Calculated properties

- trigonal Se [P3$_2$21], under 4 GPa: GLLB-SC calculated band gap 0.7 eV; vs observed: Se (P3121) at ambient pressure: band gap = 1.74 eV
- In$_2$VCS [P$\bar{6}$m2]: HSEsol calculated band gap 0.0 eV
- LaScAl2O6 [P-3m1]: HSE calculated band gap 5.1 eV
- intermetallic W$_3$Re [Immm], uniaxial strain ε = +1.5% along [001]: LDA calculated band gap 0.0 eV; vs observed: unstrained W3Re (A15, Pm-3n): band gap = 0 eV (a metal, no gap)
- Zn3PbTe4 [P63mc]: GGA-PBEsol calculated band gap 0.3 eV
- GeS [R3m]: GW (G₀W₀@PBE) (remark: doubtful: the step to a band edge, which was taken from another method's bands, may not hold here) calculated band gap 0.2 eV; vs observed: GeS (orthorhombic): band gap = 1.6 eV (indirect)
- CuBiTeSe [Pmc2$_1$]: r²SCAN (remark: doubtful: so small a gap may close between the k-points) calculated band gap 0.0 eV
- intermetallic WMo [Cmme]: WC calculated band gap 0.0 eV
- KLaSn$_2$O$_6$ (potassium lanthanum tin oxide) [P4/mmm], biaxially strained by +1% in the (001) plane: LDA calculated band gap 0.9 eV
- Pb$_2$HfSnO$_6$ (lead hafnium tin oxide) [P4/mmm]: HSE06@PBE calculated band gap 3.6 eV
- InAlAsSb [Pmm2], biaxially strained by -0.5% in the (001) plane: GGA-PBEsol (remark: doubtful: the gap is so narrow that the bands may be crossed or inverted) calculated band gap 0.0 eV
- Ag$_3$AsO$_3$ [R3c], biaxially strained by +2% in the (0001) plane: AM05 calculated band gap 2.0 eV
- Ag3SiP7 [P21/m]: LDA calculated band gap 0.2 eV
- NaLi$_3$C$_2$O$_6$ [C2/m], under 12 GPa: HSE06@PBE calculated band gap 6.4 eV
- ZnTiO$_3$ (zinc titanium oxide) [R3c], using the ZnZrO$_3$ cell parameters: GGA-PBE calculated band gap 3.0 eV; vs observed: unstrained ZnTiO3 (R-3): band gap = 3.06 eV
- Cs$_3$LuH$_3$Br$_3$ [R3m], under 1 GPa: HSE06@PBE calculated band gap 4.9 eV